Calculated properties

H2 adsorbed on Ir(111) precovered with 2.5 (MeCp) per nm², 1.61 nm² cell / r2SCAN+rVV10//rev-vdW-DF2 (remark: the same calculation in rev-vdW-DF2 missed its lab check on clean surfaces; the clean surface's cell may differ in width) / change in adsorption energy from the clean surface (positive if weaker) -0.01 eV
elementary step Al(CH$_3$)ClI* → Al(CH$_3$)Cl* + I* on the Al-terminated (110) surface of γ-TiAl / rev-vdW-DF2 (remark: this method puts whole depositions too far uphill) / reaction energy (each species adsorbed separately) 0.02 eV
gaseous Ru(EtCp)(CO)⁺, cation of: carbonyl(ethylcyclopentadienyl)ruthenium / ωB97M-V//ωB97X-D3(BJ) / ground-state spin multiplicity 1
interstitial C atom at the asymmetric 53° (12 -10 -2 3)/(-4 -6 10 13) GB in hcp Ru, site ranked 37 of 123 by stability with a machine-learned interatomic potential (1 = most stable), 0.77 solute atoms/nm² / RPBE (remark: not checked against measurements) / segregation energy from its most stable site in bulk Ru (negative if bound) -0.64 eV